Cu [Fm-3m], Rh_Cu-C_i pair, 108-site supercell, 1.87 Å apart, sharing 4 host neighbours, C beside 5 Cu
functional: r2SCAN
relaxation volume change ΔV_rel on pairing: 0.5 Å3
maximum displacement d_max of the host atoms: 0.15 Å
Rh Bader charge: -0.19 e
shortest rhodium-copper distance: 2.53 Å
off-center displacement of Rh: 0.09 Å
C Bader charge: -0.82 e

Al [Fm-3m], interstitial H paired with interstitial O, 108-site supercell, 3.43 Å apart, sharing no host neighbours, H beside 4 Al, O beside 4 Al
functional: r2SCAN
relaxation volume change ΔV_rel on pairing: 0.0 Å3
maximum displacement d_max of the host atoms: 0.15 Å
H Bader charge: -1.16 e
shortest hydrogen-aluminum distance: 1.84 Å
O Bader charge: -1.86 e
shortest oxygen-aluminum distance: 1.87 Å

Ir [Fm-3m], C-H pair (interstitial C and interstitial H), 108-site supercell, 4.70 Å apart, sharing no host neighbours, C beside 6 Ir, H beside 6 Ir
functional: r2SCAN
relaxation volume change ΔV_rel on pairing: 0.0 Å3
maximum displacement d_max of the host atoms: 0.11 Å
C Bader charge: -0.61 e
shortest carbon-iridium distance: 2.03 Å
H Bader charge: 0.01 e
shortest hydrogen-iridium distance: 1.93 Å